Formula, Case, Theory, Remark, ¹⁷O C_Q [MHz], Quadrupole asymmetry parameter η
amorphous Ga2O3, "O atom (bonded to 3 Ga; 3.10 Å from the defect) at an O vacancy (charge +2; the missing O was bonded to 3 Ga; nearest metals Ga at 2.1 Å, Ga at 2.1 Å, Ga at 2.3 Å, Ga at 2.7 Å and Ga at 3.1 Å)", DFT (r2SCAN), such values missed their lab check; a learned potential made the glass, 3.92, 0.55